First-principles data

- damiaoite (PtIn$_{2}$), Pd incorporated on the In sublattice, 1 in 16: TM (remark: doubtful) D(E) averaged from about 0.4 eV below to about 0.4 eV above E$_{F}$ 0.376 states/eV per atom
- ZrPd$_{2}$Si$_{2}$ (I4/mmm), As incorporated on the Si sublattice, 1 in 10: LDA D(E) averaged from about 0.4 eV below to about 0.4 eV above E$_{F}$ 0.493 states/eV per atom
- Zr2AuZn (I4/mmm), In substituting for Zn, 1 in 8: HSEsol D(E) averaged from about 0.4 eV below to about 0.4 eV above E$_{F}$ 0.777 states/eV per atom
- MnFe2Si (Fm-3m), Pb substituting for Si, 1 in 8: r2SCAN (remark: doubtful: the run may have ended in a false, metastable or unconverged electronic or spin state) D(E) averaged from about 0.4 eV below to about 0.4 eV above E$_{F}$ 0.927 states/eV per atom, spin polarisation near the Fermi level -28.58 %, net spin magnetic moment per cell 49.38 Bohr magnetons, maximum spin magnetic moment on a single atom 2.727 Bohr magnetons
- Ta$_{5}$Nb$_{2}$MoC$_{8}$ (C2/m), vanadium incorporated on the Nb sublattice, 1 in 4: PBEsol D(E) averaged from about 0.4 eV below to about 0.4 eV above E$_{F}$ 0.346 states/eV per atom
- Ca$_{3}$Ir$_{4}$Sn$_{4}$ (I$\bar{4}$2m), Cd incorporated on the Sn sublattice, 1 in 12: PBEsol D(E) averaged from about 0.4 eV below to about 0.4 eV above E$_{F}$ 0.481 states/eV per atom
- Hf3Te2 (I4/mmm): optPBE-vdW D(E) averaged from about 0.4 eV below to about 0.4 eV above E$_{F}$ 0.623 states/eV per atom
- MgCu$_{5}$ (R32): N12 D(E) averaged from about 0.4 eV below to about 0.4 eV above E$_{F}$ 0.292 states/eV per atom
- MnFe3Co3 (Fmm2): PBEsol D(E) averaged from about 0.4 eV below to about 0.4 eV above E$_{F}$ 1.192 states/eV per atom, spin polarisation near the Fermi level -20.49 %, maximum spin magnetic moment on a single atom 2.551 Bohr magnetons
- Mo3ReS7Te (Pm), neutral S vacancy (site 1 of 7), 24-atom cell: LDA D(E) averaged from about 0.4 eV below to about 0.4 eV above E$_{F}$ 0.172 states/eV per atom, net spin magnetic moment per cell 0.000 Bohr magnetons, maximum spin magnetic moment on a single atom 0.002 Bohr magnetons
- Th5Pb3 (P63/mcm), Mg substituting for Pb, 1 in 12: PBEsol D(E) averaged from about 0.4 eV below to about 0.4 eV above E$_{F}$ 1.043 states/eV per atom
- WTiSn$_{2}$S$_{8}$ (C2/m), neutral H interstitial, 24-atom cell: PBEsol D(E) averaged from about 0.4 eV below to about 0.4 eV above E$_{F}$ 0.392 states/eV per atom
- Ca3PdGa3Ge2 (P31m), Sn substituting for Ge, 1 in 6: LDA D(E) averaged from about 0.4 eV below to about 0.4 eV above E$_{F}$ 0.369 states/eV per atom
- MgRh$_{6}$Si$_{4}$ (P$\bar{6}$m2): LDA D(E) averaged from about 0.4 eV below to about 0.4 eV above E$_{F}$ 0.389 states/eV per atom
- HfTiGe (P4/nmm), neutral Ti-on-Hf antisite defect, 24-atom cell: HSE06 D(E) averaged from about 0.4 eV below to about 0.4 eV above E$_{F}$ 0.596 states/eV per atom
- MnCoPt$_{6}$Pd$_{2}$Ni$_{2}$ (Pm): r2SCAN D(E) averaged from about 0.4 eV below to about 0.4 eV above E$_{F}$ 0.808 states/eV per atom, spin polarisation near the Fermi level -31.73 %, maximum spin magnetic moment on a single atom 4.084 Bohr magnetons
- Ta$_{2}$W$_{2}$MoRu$_{5}$ (P2/m), neutral Ru monovacancy (next to 2 Mo, 5 Ru, 2 Ta and 4 W), 30-atom cell: HSE06 D(E) averaged from about 0.4 eV below to about 0.4 eV above E$_{F}$ 0.358 states/eV per atom
- Ca2PtGe2 (C2/m), neutral Ca vacancy (11-fold site), 30-atom cell: HISS D(E) averaged from about 0.4 eV below to about 0.4 eV above E$_{F}$ 0.353 states/eV per atom
- Ta$_{2}$Ni$_{9}$Al (P4/mmm), Mo incorporated on the Ta sublattice, 1 in 8: PBEsol D(E) averaged from about 0.4 eV below to about 0.4 eV above E$_{F}$ 0.789 states/eV per atom
- Fr$_{2}$WOCl$_{5}$ (I4mm): LDA D(E) averaged from about 0.4 eV below to about 0.4 eV above E$_{F}$ 0.294 states/eV per atom
- Y$_{6}$As$_{2}$SbBi$_{3}$ (P$\bar{1}$): HISS D(E) averaged from about 0.4 eV below to about 0.4 eV above E$_{F}$ 0.088 states/eV per atom
- Ti5GaSi2 (I4/mcm), neutral Ga vacancy, 32-atom cell: PBEsol D(E) averaged from about 0.4 eV below to about 0.4 eV above E$_{F}$ 1.143 states/eV per atom
- Zr$_{6}$AlAs$_{2}$ (P$\bar{6}$2m): HSE06 D(E) averaged from about 0.4 eV below to about 0.4 eV above E$_{F}$ 0.296 states/eV per atom
- MnFe4B2P (Fmmm), Re substituting for Mn, 1 in 4: PBEsol D(E) averaged from about 0.4 eV below to about 0.4 eV above E$_{F}$ 0.899 states/eV per atom, spin polarisation near the Fermi level -21.09 %, net spin magnetic moment per cell 29.08 Bohr magnetons, maximum spin magnetic moment on a single atom 1.952 Bohr magnetons